Relaxed structures from a DFT study of one NO molecule in amorphous SiO2 of ordinary density, built by bond switching

They can include metastable forms, forms that only their symmetry keeps from distorting, and reference structures, such as a clean host or a free molecule. Many lattices were held, and may come from another functional. Learned potentials proposed many of the starting structures, and made any amorphous part.

A cell of the film with one added NO (1 N, 73 O and 36 Si atoms, net moment 1 μB), relaxed in r2SCAN+rVV10:
110
Lattice="11.7756 0.2864 0.1297 0.2856 11.2206 -0.2458 0.1298 -0.2514 12.2346" pbc="T T T"
O 3.238 4.21 -0.006
Si 11.585 8.243 0.101
O 9.648 4.532 0.333
O 10.298 9.199 0.309
O 1.13 2.709 0.417
O 6.589 5.256 0.625
O 0.367 0.257 0.686
O 5.501 10.926 0.799
Si 8.886 9.698 0.936
O 3.556 1.754 0.952
Si 2.61 3.068 0.958
O 0.866 7.993 1.199
O 8.639 2.32 1.255
O 9.123 11.075 1.73
Si 4.659 0.989 1.864
O 8.311 8.649 2.018
O 5.888 1.983 2.205
Si 6.332 5.257 2.216
O 2.724 6.316 2.167
Si 0.088 0.298 2.302
Si 9.089 1.361 2.454
O 2.528 3.675 2.458
O 4.819 4.884 2.547
Si 1.391 7.159 2.466
O 11.591 10.389 2.738
O 10.659 1.629 2.76
O 0.236 6.069 2.827
O 6.693 6.728 2.756
O 7.191 4.135 2.998
Si 3.286 5.02 2.959
O 9.306 6.409 3.027
O 1.406 0.724 3.121
Si 8.07 7.482 3.096
O 3.999 0.532 3.267
Si 6.76 2.634 3.405
O 8.125 1.788 3.676
O 1.726 8.131 3.709
Si 10.694 6.715 3.801
O 10.664 8.321 4.028
Si 2.646 0.514 4.144
Si 10.953 9.891 4.144
O 3.131 5.165 4.548
O 9.569 10.625 4.523
O 7.939 8.037 4.599
O 2.873 10.299 4.643
O 5.894 2.58 4.774
Si 1.784 9.161 4.954
O 0.316 9.851 5.139
O 10.816 5.983 5.221
O 2.618 1.658 5.287
O 6.874 0.278 5.731
Si 8.636 10.896 5.824
Si 6.158 1.695 6.109
Si 3.182 5.193 6.154
Si 7.982 8.01 6.212
O 2.135 8.378 6.308
O 8.374 9.522 6.644
Si 3.243 2.1 6.718
O 1.778 5.76 6.716
O 4.277 6.269 6.666
O 6.566 7.476 6.737
O 4.735 1.459 6.848
O 3.403 3.713 6.751
Si 10.569 6.434 6.754
O 9.07 7.007 6.85
O 9.184 0.764 6.949
O 7.212 2.499 7.043
Si 1.43 7.256 7.235
O 11.588 7.608 7.245
O 10.775 5.119 7.628
Si 5.559 6.575 7.598
O 2.286 1.612 7.948
Si 8.46 1.873 7.876
O 6.075 5.072 7.99
O 9.365 3.08 8.4
O 1.996 7.495 8.71
Si 10.565 4.073 8.815
O 5.277 7.452 8.937
O 11.876 3.153 8.969
O 7.855 1.036 9.131
Si 1.499 2.186 9.252
O 9.868 9.182 9.42
Si 5.914 4.421 9.467
N 10.352 10.236 9.524
O 6.026 2.823 9.684
O 2.425 3.335 9.879
O 4.484 4.915 10.044
O 10.248 4.955 10.135
Si 7.113 1.801 10.346
O 7.102 5.113 10.294
Si 2.143 7.381 10.305
O 1.207 1.055 10.411
Si 5.124 8.041 10.438
O 5.687 9.554 10.595
Si 3.089 4.508 10.738
O 2.144 5.818 10.758
O 3.541 8.042 10.793
O 0.841 8.125 10.925
O 8.239 2.678 11.094
O 6.426 0.712 11.297
O 6.001 7.172 11.506
Si 9.972 5.567 11.613
Si 7.095 5.989 11.634
O 10.731 1.98 11.703
O 8.635 6.502 11.738
Si 6.497 10.453 11.672
Si 0.486 1.263 11.866
O 7.913 9.73 12.014
O 11.195 6.472 12.119
Si 9.399 2.757 12.2

A cell of the film with one added NO (1 N, 73 O and 36 Si atoms, net moment 1 μB), relaxed in r2SCAN+rVV10:
110
Lattice="11.7756 0.2864 0.1297 0.2856 11.2206 -0.2458 0.1298 -0.2514 12.2346" pbc="T T T"
O 3.254 4.221 0.004
Si 11.594 8.262 0.096
O 9.676 4.54 0.329
O 10.305 9.223 0.291
O 1.137 2.731 0.42
O 6.575 5.245 0.604
O 0.385 0.274 0.694
O 5.509 10.939 0.804
Si 8.898 9.721 0.934
O 3.557 1.765 0.966
Si 2.617 3.084 0.966
O 0.866 8.014 1.203
O 8.649 2.342 1.258
O 9.137 11.097 1.726
Si 4.665 0.999 1.873
O 8.33 8.67 2.016
O 5.892 1.994 2.214
Si 6.335 5.264 2.199
O 2.733 6.338 2.168
Si 0.099 0.314 2.308
Si 9.101 1.382 2.456
O 2.531 3.696 2.463
O 4.824 4.9 2.549
Si 1.398 7.179 2.467
O 6.709 6.74 2.713
O 11.595 10.406 2.741
O 10.671 1.648 2.762
O 0.248 6.084 2.829
O 7.198 4.15 2.989
Si 3.293 5.04 2.96
O 9.32 6.421 3.01
O 1.414 0.736 3.132
Si 8.082 7.49 3.077
O 4.008 0.535 3.275
Si 6.769 2.651 3.407
O 8.135 1.806 3.678
O 1.731 8.149 3.711
Si 10.701 6.727 3.795
O 10.668 8.332 4.028
Si 10.954 9.904 4.144
Si 2.655 0.524 4.153
O 3.141 5.186 4.549
O 9.571 10.637 4.522
O 7.938 8.031 4.583
O 2.875 10.311 4.657
O 5.91 2.603 4.78
Si 1.784 9.174 4.96
O 0.315 9.865 5.142
O 10.816 5.989 5.212
O 2.634 1.671 5.293
O 6.881 0.296 5.735
Si 8.638 10.902 5.825
Si 6.174 1.718 6.115
Si 3.179 5.21 6.155
Si 7.977 8.009 6.195
O 2.125 8.388 6.315
O 8.369 9.52 6.629
Si 3.255 2.118 6.724
O 1.767 5.769 6.705
O 4.263 6.289 6.681
Si 10.566 6.434 6.746
O 6.561 7.475 6.715
O 3.404 3.731 6.753
O 9.068 7.012 6.837
O 4.751 1.487 6.857
O 9.19 0.755 6.964
O 7.237 2.514 7.045
Si 1.422 7.262 7.237
O 11.578 7.612 7.247
O 10.768 5.119 7.618
Si 5.558 6.587 7.596
Si 8.473 1.874 7.887
O 2.299 1.628 7.952
O 6.07 5.082 7.985
O 9.394 3.068 8.413
O 1.995 7.487 8.711
Si 10.576 4.085 8.82
O 5.298 7.471 8.933
O 11.903 3.189 8.983
O 7.853 1.049 9.139
Si 1.52 2.207 9.259
O 9.925 9.521 9.372
Si 5.925 4.441 9.467
N 9.464 8.458 9.489
O 6.032 2.844 9.691
O 2.461 3.346 9.884
O 4.504 4.943 10.062
O 10.248 4.974 10.132
O 7.122 5.139 10.278
Si 2.153 7.388 10.305
O 1.221 1.076 10.417
Si 7.118 1.819 10.352
Si 5.139 8.055 10.435
O 5.695 9.57 10.598
Si 3.109 4.524 10.749
O 2.156 5.828 10.768
O 3.554 8.051 10.782
O 0.859 8.14 10.928
O 8.247 2.694 11.097
O 6.427 0.734 11.306
O 6.013 7.186 11.506
Si 9.982 5.583 11.613
Si 7.1 5.997 11.631
O 10.738 1.977 11.704
Si 6.503 10.471 11.675
O 8.638 6.504 11.769
Si 0.499 1.279 11.871
O 7.923 9.751 12.013
O 11.203 6.492 12.118
Si 9.411 2.77 12.2

A cell of the film with one added NO (1 N, 73 O and 36 Si atoms, net moment 1 μB), relaxed in r2SCAN+rVV10:
110
Lattice="11.7756 0.2864 0.1297 0.2856 11.2206 -0.2458 0.1298 -0.2514 12.2346" pbc="T T T"
O 3.252 4.203 0.002
Si 11.583 8.238 0.108
O 9.65 4.521 0.339
O 10.294 9.2 0.292
O 1.13 2.722 0.411
O 6.578 5.243 0.604
O 0.382 0.266 0.691
O 5.503 10.923 0.794
Si 8.884 9.699 0.928
O 3.545 1.743 0.956
Si 2.611 3.066 0.96
O 8.629 2.308 1.245
O 0.846 7.989 1.22
O 9.127 11.071 1.729
Si 4.656 0.981 1.861
O 8.311 8.649 2.01
O 5.878 1.98 2.21
Si 6.327 5.252 2.197
O 2.716 6.313 2.167
Si 0.09 0.306 2.305
Si 9.087 1.359 2.45
O 2.528 3.67 2.461
O 4.815 4.885 2.537
Si 1.383 7.151 2.48
O 10.657 1.636 2.748
O 6.694 6.724 2.729
O 11.589 10.398 2.738
O 0.236 6.055 2.853
O 7.19 4.134 2.981
Si 3.284 5.018 2.957
O 9.308 6.408 3.008
O 1.401 0.73 3.14
Si 8.069 7.476 3.08
O 3.999 0.507 3.26
Si 6.758 2.636 3.401
O 8.123 1.79 3.671
O 1.721 8.119 3.725
Si 10.684 6.717 3.802
O 10.661 8.324 4.016
Si 2.653 0.499 4.145
Si 10.945 9.896 4.14
O 3.137 5.167 4.545
O 9.559 10.622 4.521
O 7.94 8.016 4.588
O 2.869 10.286 4.645
O 5.901 2.595 4.776
Si 1.772 9.158 4.962
N 0.291 3.213 5.054
O 10.772 5.997 5.231
O 2.649 1.64 5.29
O 12.082 10.142 5.267
O 6.872 0.293 5.731
O 11.278 2.782 5.657
Si 8.627 10.892 5.824
Si 6.172 1.716 6.114
Si 3.151 5.194 6.151
Si 7.956 8.002 6.201
O 2.111 8.387 6.327
O 8.342 9.515 6.631
Si 3.251 2.103 6.724
O 1.741 5.766 6.691
O 4.237 6.271 6.683
O 6.533 7.464 6.702
O 3.375 3.718 6.755
Si 10.538 6.446 6.769
O 4.753 1.492 6.865
O 9.039 7.013 6.871
O 9.184 0.74 6.961
O 7.242 2.513 7.035
Si 1.405 7.255 7.24
O 11.561 7.616 7.258
O 10.751 5.128 7.634
Si 5.536 6.574 7.588
O 2.29 1.602 7.945
Si 8.474 1.865 7.879
O 6.058 5.071 7.978
O 9.397 3.054 8.412
O 1.983 7.465 8.715
Si 10.576 4.074 8.82
O 5.284 7.458 8.928
O 11.909 3.188 8.973
O 7.847 1.039 9.129
Si 1.516 2.189 9.252
Si 5.915 4.428 9.46
O 6.022 2.83 9.681
O 2.47 3.317 9.88
O 4.497 4.931 10.059
O 10.252 4.949 10.144
Si 7.107 1.805 10.341
O 7.113 5.122 10.272
Si 2.142 7.362 10.309
O 1.205 1.061 10.409
Si 5.126 8.038 10.431
O 5.681 9.553 10.592
Si 3.105 4.502 10.745
O 2.143 5.799 10.764
O 3.543 8.024 10.785
O 0.85 8.111 10.939
O 8.235 2.68 11.09
O 6.417 0.717 11.292
O 6.009 7.173 11.497
Si 9.975 5.559 11.622
Si 7.097 5.985 11.622
O 10.728 1.968 11.702
O 8.637 6.493 11.744
Si 6.495 10.454 11.664
Si 0.489 1.269 11.866
O 7.912 9.736 12.007
O 11.194 6.466 12.132
Si 9.395 2.75 12.197

A cell of the film with one added NO (1 N, 73 O and 36 Si atoms, net moment 1 μB), relaxed in r2SCAN+rVV10:
110
Lattice="11.7756 0.2864 0.1297 0.2856 11.2206 -0.2458 0.1298 -0.2514 12.2346" pbc="T T T"
O 3.265 4.197 0.014
Si 11.583 8.234 0.113
O 9.65 4.517 0.333
O 10.294 9.196 0.295
O 1.131 2.728 0.412
O 6.577 5.244 0.599
O 0.388 0.272 0.694
O 5.505 10.921 0.798
Si 8.883 9.697 0.929
O 3.539 1.734 0.966
Si 2.612 3.062 0.968
O 8.626 2.3 1.238
O 0.842 7.987 1.229
O 9.131 11.066 1.734
Si 4.653 0.973 1.87
O 8.302 8.647 2.006
O 5.87 1.977 2.221
Si 6.324 5.251 2.192
O 2.711 6.309 2.17
Si 0.094 0.314 2.307
Si 9.086 1.358 2.447
O 2.527 3.667 2.468
O 4.813 4.883 2.534
Si 1.376 7.143 2.487
O 10.656 1.64 2.746
O 6.687 6.723 2.726
O 11.596 10.407 2.741
O 0.23 6.045 2.855
O 7.189 4.133 2.972
Si 3.284 5.015 2.959
O 9.301 6.401 2.999
O 1.4 0.741 3.148
Si 8.064 7.472 3.076
O 3.997 0.491 3.266
Si 6.758 2.638 3.402
O 8.122 1.79 3.667
O 1.711 8.103 3.739
Si 10.674 6.721 3.794
O 10.649 8.33 3.977
Si 10.937 9.897 4.132
Si 2.651 0.493 4.153
O 3.142 5.166 4.547
O 9.552 10.622 4.518
O 7.943 8.005 4.588
O 2.851 10.278 4.648
O 5.909 2.607 4.782
O 0.25 3.243 4.788
Si 1.757 9.149 4.971
O 10.758 6.03 5.234
O 2.663 1.629 5.301
O 12.065 10.127 5.271
O 6.874 0.303 5.734
N 11.383 2.892 5.651
Si 8.623 10.891 5.824
Si 6.183 1.729 6.121
Si 3.145 5.195 6.152
Si 7.946 7.999 6.201
O 2.094 8.386 6.341
O 8.329 9.513 6.625
Si 3.259 2.103 6.732
O 1.726 5.762 6.679
O 4.222 6.275 6.694
O 6.519 7.462 6.692
O 3.363 3.719 6.758
Si 10.523 6.448 6.777
O 4.768 1.511 6.88
O 9.024 7.016 6.889
O 9.189 0.727 6.967
O 7.264 2.519 7.038
Si 1.395 7.246 7.25
O 11.55 7.606 7.288
O 10.732 5.108 7.615
Si 5.529 6.575 7.59
Si 8.485 1.855 7.885
O 2.302 1.599 7.955
O 6.05 5.072 7.978
O 9.42 3.028 8.431
O 1.985 7.44 8.722
Si 10.584 4.071 8.822
O 5.287 7.462 8.928
O 11.932 3.21 8.984
O 7.84 1.033 9.128
Si 1.531 2.193 9.26
Si 5.918 4.431 9.462
O 6.022 2.833 9.681
O 2.493 3.311 9.89
O 4.506 4.939 10.074
O 10.256 4.957 10.137
Si 7.104 1.804 10.34
O 7.121 5.124 10.267
Si 2.145 7.352 10.318
O 1.211 1.064 10.413
Si 5.128 8.04 10.433
O 5.68 9.556 10.594
Si 3.117 4.499 10.759
O 2.149 5.793 10.783
O 3.545 8.021 10.787
O 0.854 8.106 10.946
O 8.236 2.678 11.084
O 6.413 0.72 11.295
O 6.015 7.175 11.495
Si 9.978 5.558 11.619
Si 7.101 5.986 11.619
O 10.73 1.967 11.7
O 8.641 6.493 11.745
Si 6.495 10.457 11.666
Si 0.492 1.273 11.868
O 7.915 9.741 12.006
O 11.196 6.462 12.135
Si 9.394 2.746 12.192

A cell of the film with one added NO (1 N, 73 O and 36 Si atoms, net moment 1 μB), relaxed in r2SCAN+rVV10:
110
Lattice="11.7756 0.2864 0.1297 0.2856 11.2206 -0.2458 0.1298 -0.2514 12.2346" pbc="T T T"
O 3.236 4.214 0.012
Si 11.584 8.246 0.102
O 9.657 4.523 0.333
O 10.296 9.208 0.288
O 1.12 2.721 0.422
O 6.589 5.227 0.606
O 0.371 0.264 0.699
O 5.489 10.927 0.802
Si 8.888 9.7 0.933
O 3.537 1.754 0.969
Si 2.599 3.075 0.971
O 0.852 8.004 1.211
O 8.628 2.321 1.255
O 9.126 11.077 1.726
Si 4.646 0.986 1.872
O 8.329 8.647 2.018
O 5.872 1.981 2.215
Si 6.33 5.25 2.197
O 2.723 6.335 2.174
Si 0.08 0.307 2.312
Si 9.082 1.363 2.455
O 2.517 3.69 2.468
O 4.814 4.891 2.529
Si 1.386 7.171 2.476
O 6.701 6.724 2.72
O 11.576 10.399 2.745
O 10.65 1.639 2.762
O 0.24 6.073 2.839
O 7.185 4.133 2.992
Si 3.287 5.034 2.957
O 9.311 6.4 3.024
O 1.393 0.734 3.139
Si 8.075 7.473 3.084
O 3.988 0.518 3.273
Si 6.752 2.635 3.406
O 8.114 1.784 3.676
O 1.715 8.142 3.722
Si 10.692 6.716 3.805
O 10.654 8.323 4.025
Si 10.929 9.896 4.145
Si 2.638 0.521 4.155
O 3.152 5.182 4.547
O 9.539 10.618 4.525
O 7.931 8.017 4.589
O 2.849 10.313 4.667
O 5.893 2.595 4.78
Si 1.756 9.175 4.965
O 10.813 5.991 5.227
O 2.631 1.672 5.29
O 12.063 10.148 5.273
O 6.855 0.291 5.749
Si 8.611 10.888 5.831
Si 6.16 1.721 6.121
Si 3.161 5.215 6.153
Si 7.964 7.992 6.202
O 2.098 8.404 6.328
O 8.334 9.508 6.638
Si 3.237 2.125 6.725
O 1.744 5.781 6.679
O 4.239 6.291 6.697
O 6.556 7.433 6.715
O 3.367 3.738 6.761
Si 10.557 6.432 6.762
O 4.739 1.517 6.872
O 9.058 7.003 6.851
O 9.174 0.741 6.961
O 7.234 2.515 7.041
Si 1.405 7.263 7.242
O 4.686 9.82 7.224
O 11.561 7.609 7.274
O 10.76 5.11 7.626
Si 5.547 6.562 7.602
O 2.272 1.622 7.941
Si 8.465 1.864 7.883
O 6.042 5.048 7.982
N 4.083 10.117 8.175
O 9.391 3.052 8.416
O 1.998 7.472 8.711
Si 10.57 4.073 8.824
O 11.896 3.181 8.995
O 5.315 7.431 8.954
O 7.837 1.037 9.131
Si 1.51 2.188 9.262
Si 5.907 4.421 9.47
O 6.014 2.825 9.697
O 2.464 3.314 9.89
O 4.492 4.928 10.073
O 10.243 4.961 10.137
O 7.107 5.123 10.274
Si 2.143 7.364 10.307
O 1.206 1.058 10.419
Si 7.104 1.8 10.35
Si 5.129 8.027 10.447
O 5.684 9.544 10.604
Si 3.095 4.504 10.752
O 2.132 5.8 10.756
O 3.546 8.01 10.796
O 0.85 8.116 10.93
O 8.234 2.676 11.094
O 6.417 0.71 11.301
O 6.007 7.167 11.523
Si 9.976 5.564 11.62
Si 7.097 5.98 11.629
O 10.723 1.964 11.707
O 8.635 6.493 11.748
Si 6.49 10.451 11.678
Si 0.485 1.267 11.874
O 7.905 9.731 12.022
O 11.194 6.474 12.129
Si 9.394 2.752 12.2

A cell of the film with one added NO (1 N, 73 O and 36 Si atoms, net moment 1 μB), relaxed in r2SCAN+rVV10:
110
Lattice="11.7756 0.2864 0.1297 0.2856 11.2206 -0.2458 0.1298 -0.2514 12.2346" pbc="T T T"
O 3.246 4.213 0.003
Si 11.588 8.255 0.092
O 10.297 9.214 0.287
O 1.125 2.727 0.421
O 9.668 4.526 0.351
O 6.572 5.234 0.603
O 0.377 0.269 0.697
O 5.492 10.933 0.8
Si 8.892 9.707 0.936
O 3.542 1.758 0.967
Si 2.605 3.079 0.967
O 0.85 8.005 1.208
O 8.636 2.32 1.255
O 9.129 11.08 1.734
Si 4.65 0.991 1.872
O 8.335 8.646 2.012
O 5.878 1.985 2.213
Si 6.326 5.253 2.197
O 2.723 6.334 2.172
Si 0.088 0.305 2.311
Si 9.089 1.366 2.458
O 2.52 3.692 2.464
O 4.814 4.894 2.543
Si 1.385 7.172 2.47
O 6.702 6.728 2.714
O 11.586 10.395 2.74
O 10.659 1.638 2.764
O 0.237 6.074 2.83
O 7.186 4.138 2.988
Si 3.284 5.035 2.961
O 9.308 6.403 3.038
O 1.401 0.729 3.138
Si 8.074 7.477 3.081
O 3.995 0.525 3.274
Si 6.756 2.639 3.406
O 8.121 1.793 3.677
O 1.718 8.142 3.715
Si 10.697 6.715 3.808
O 10.657 8.322 4.036
Si 10.944 9.894 4.144
Si 2.644 0.516 4.156
O 9.56 10.63 4.516
O 3.137 5.178 4.551
O 7.915 8.039 4.577
O 2.865 10.304 4.661
O 5.898 2.592 4.78
Si 1.771 9.168 4.963
O 10.834 5.98 5.224
O 2.625 1.663 5.295
O 12.079 10.148 5.271
O 6.869 0.284 5.734
Si 8.629 10.893 5.82
Si 6.164 1.707 6.114
Si 3.167 5.203 6.158
Si 7.965 8.002 6.188
O 2.11 8.385 6.319
O 8.366 9.51 6.624
Si 3.247 2.109 6.726
O 1.755 5.766 6.705
O 4.253 6.28 6.685
O 6.551 7.467 6.713
O 3.388 3.723 6.758
Si 10.559 6.428 6.754
O 9.057 6.995 6.812
O 4.742 1.48 6.857
O 9.182 0.745 6.959
O 7.227 2.501 7.046
Si 1.411 7.258 7.244
O 11.566 7.607 7.263
O 10.755 5.119 7.637
Si 5.552 6.578 7.596
Si 8.466 1.862 7.884
O 2.298 1.612 7.957
O 6.065 5.071 7.982
O 9.386 3.057 8.407
O 1.994 7.483 8.714
Si 10.572 4.066 8.822
O 5.296 7.459 8.935
O 11.897 3.166 8.967
O 7.855 1.036 9.141
Si 1.514 2.193 9.259
O 8.691 8.693 9.363
Si 5.92 4.429 9.463
N 9.686 8.149 9.628
O 6.032 2.832 9.687
O 2.446 3.339 9.884
O 4.499 4.927 10.059
O 10.253 4.928 10.153
O 7.117 5.128 10.274
Si 2.154 7.381 10.309
O 1.214 1.066 10.421
Si 7.117 1.809 10.352
Si 5.14 8.047 10.435
O 5.692 9.563 10.596
Si 3.102 4.514 10.747
O 2.154 5.82 10.766
O 3.557 8.039 10.786
O 0.868 8.137 10.938
O 8.243 2.689 11.097
O 6.427 0.726 11.308
O 6.021 7.18 11.504
Si 9.985 5.559 11.623
Si 7.098 5.983 11.629
O 10.73 1.97 11.705
Si 6.494 10.464 11.677
O 8.64 6.484 11.762
Si 0.491 1.273 11.874
O 7.907 9.739 12.027
O 11.201 6.482 12.112
Si 9.403 2.758 12.205

A cell of the film with one added NO (1 N, 73 O and 36 Si atoms, net moment 1 μB), relaxed in r2SCAN+rVV10:
110
Lattice="11.7756 0.2864 0.1297 0.2856 11.2206 -0.2458 0.1298 -0.2514 12.2346" pbc="T T T"
O 3.242 4.21 0.004
Si 11.586 8.254 0.094
O 9.666 4.533 0.326
O 10.296 9.214 0.293
O 1.128 2.716 0.424
O 6.586 5.238 0.612
O 0.372 0.26 0.696
O 5.499 10.929 0.807
Si 8.89 9.709 0.94
O 3.55 1.755 0.967
Si 2.608 3.072 0.967
O 0.857 8.003 1.202
O 8.646 2.339 1.268
O 9.126 11.089 1.726
Si 4.657 0.989 1.874
O 8.329 8.656 2.023
O 5.886 1.984 2.215
Si 6.33 5.254 2.204
O 2.723 6.325 2.167
Si 0.089 0.298 2.311
Si 9.093 1.371 2.462
O 2.523 3.683 2.465
O 4.816 4.89 2.538
Si 1.388 7.165 2.464
O 6.698 6.731 2.723
O 11.584 10.389 2.741
O 10.664 1.633 2.77
O 0.236 6.071 2.821
O 7.185 4.139 3.001
Si 3.286 5.028 2.958
O 9.307 6.405 3.019
O 1.406 0.717 3.133
Si 8.073 7.479 3.084
O 4.001 0.528 3.278
Si 6.76 2.637 3.412
O 8.126 1.793 3.683
O 1.72 8.133 3.71
Si 10.693 6.711 3.796
O 10.659 8.316 4.034
Si 10.948 9.887 4.147
Si 2.647 0.508 4.155
O 3.141 5.173 4.548
O 9.564 10.621 4.525
O 7.928 8.026 4.587
O 2.872 10.293 4.654
O 5.898 2.58 4.783
Si 1.778 9.158 4.959
O 0.311 9.851 5.141
O 10.818 5.97 5.21
O 2.621 1.652 5.297
O 6.873 0.273 5.741
Si 8.634 10.886 5.829
Si 6.164 1.695 6.118
Si 3.176 5.194 6.154
Si 7.973 7.991 6.198
O 2.122 8.373 6.313
O 8.375 9.501 6.636
Si 3.246 2.1 6.726
O 1.765 5.753 6.705
O 4.263 6.272 6.678
Si 10.564 6.418 6.742
O 6.557 7.462 6.723
O 3.399 3.713 6.752
O 9.063 6.987 6.829
O 4.74 1.465 6.858
O 9.184 0.743 6.965
O 7.225 2.495 7.047
Si 1.417 7.247 7.235
O 11.574 7.597 7.24
O 10.769 5.103 7.615
Si 5.553 6.572 7.6
Si 8.466 1.861 7.887
O 2.291 1.612 7.956
O 6.065 5.067 7.989
O 9.381 3.061 8.409
O 1.988 7.475 8.71
Si 10.57 4.071 8.816
O 5.282 7.455 8.935
O 11.889 3.165 8.982
O 7.854 1.034 9.142
Si 1.509 2.19 9.261
N 8.614 8.765 9.424
Si 5.916 4.422 9.469
O 9.747 8.543 9.577
O 6.026 2.824 9.691
O 2.445 3.332 9.886
O 4.494 4.922 10.06
O 10.246 4.963 10.127
O 7.112 5.116 10.283
Si 2.144 7.376 10.305
O 1.211 1.06 10.421
Si 7.113 1.801 10.354
Si 5.129 8.039 10.437
O 5.678 9.556 10.607
Si 3.097 4.51 10.748
O 2.145 5.814 10.765
O 3.545 8.034 10.785
O 0.853 8.132 10.928
O 8.239 2.678 11.103
O 6.423 0.716 11.307
O 6.006 7.169 11.505
Si 9.978 5.572 11.607
Si 7.096 5.984 11.63
O 10.729 1.967 11.708
O 8.635 6.498 11.748
Si 6.491 10.456 11.678
Si 0.489 1.266 11.874
O 7.906 9.73 12.026
O 11.195 6.484 12.112
Si 9.403 2.76 12.204

A cell of the film with one added NO (1 N, 73 O and 36 Si atoms, net moment 1 μB), relaxed in r2SCAN+rVV10:
110
Lattice="11.7756 0.2864 0.1297 0.2856 11.2206 -0.2458 0.1298 -0.2514 12.2346" pbc="T T T"
O 3.247 4.224 0.001
Si 11.603 8.251 0.103
O 9.624 4.554 0.35
O 10.322 9.224 0.29
O 1.145 2.712 0.405
O 6.636 5.192 0.619
O 0.294 0.296 0.696
O 5.523 10.932 0.821
Si 8.913 9.72 0.933
O 3.586 1.79 0.985
Si 2.618 3.083 0.964
O 0.873 8.01 1.209
O 8.633 2.354 1.305
O 9.137 11.1 1.728
Si 4.675 0.995 1.884
O 8.343 8.665 2.011
O 5.903 1.983 2.242
Si 6.345 5.246 2.205
O 2.736 6.343 2.189
Si 0.07 0.315 2.32
Si 9.087 1.378 2.489
O 2.512 3.704 2.458
O 4.823 4.888 2.509
Si 1.396 7.177 2.478
O 6.707 6.734 2.699
O 11.578 10.401 2.749
O 10.653 1.648 2.812
O 0.245 6.082 2.835
O 7.187 4.148 3.039
Si 3.3 5.033 2.957
O 9.316 6.415 3.007
O 1.41 0.725 3.111
Si 8.079 7.486 3.069
O 4.003 0.524 3.276
Si 6.762 2.644 3.443
O 8.123 1.793 3.716
O 1.717 8.149 3.722
Si 10.694 6.721 3.798
O 10.659 8.326 4.038
Si 2.644 0.518 4.144
Si 10.938 9.898 4.154
O 9.55 10.624 4.532
O 3.185 5.157 4.551
O 7.928 8.031 4.573
O 2.861 10.312 4.657
O 5.894 2.6 4.81
Si 1.769 9.178 4.967
O 10.798 5.981 5.214
O 2.623 1.667 5.282
O 12.076 10.155 5.278
O 6.86 0.29 5.75
Si 8.617 10.892 5.835
Si 6.155 1.709 6.141
Si 3.165 5.189 6.157
Si 7.954 8 6.185
O 2.112 8.393 6.321
O 8.332 9.51 6.634
Si 3.228 2.097 6.725
O 1.743 5.766 6.658
O 4.24 6.261 6.716
Si 10.542 6.437 6.745
O 6.538 7.441 6.683
O 3.36 3.712 6.774
O 9.045 7.012 6.835
O 4.728 1.479 6.873
O 9.176 0.741 6.973
O 7.225 2.497 7.073
Si 1.407 7.251 7.221
O 11.563 7.606 7.246
O 10.721 5.124 7.623
Si 5.562 6.551 7.593
O 2.259 1.582 7.936
Si 8.469 1.858 7.905
O 6.076 5.044 7.976
O 9.398 3.045 8.438
O 1.991 7.451 8.694
Si 10.569 4.086 8.822
O 5.354 7.432 8.94
O 11.923 3.233 8.952
O 7.861 1.032 9.161
Si 1.496 2.182 9.243
Si 5.913 4.405 9.458
O 6.006 2.807 9.685
O 2.498 3.248 9.896
O 4.488 4.917 10.038
O 10.26 4.959 10.149
O 7.112 5.09 10.279
Si 2.142 7.311 10.285
O 1.104 1.074 10.394
Si 7.089 1.788 10.36
Si 5.153 7.971 10.451
O 5.697 9.489 10.645
N 3.447 10.831 10.582
Si 3.1 4.473 10.728
O 2.098 5.74 10.707
O 3.57 7.898 10.773
O 0.872 8.091 10.924
O 8.186 2.674 11.14
O 6.392 0.687 11.287
O 6.01 7.114 11.537
Si 9.98 5.578 11.622
Si 7.115 5.945 11.634
O 3.069 10.42 11.607
O 10.688 2.021 11.715
O 8.638 6.505 11.725
Si 6.504 10.435 11.689
Si 0.438 1.299 11.874
O 7.935 9.743 12.016
O 11.196 6.482 12.143
Si 9.355 2.782 12.231
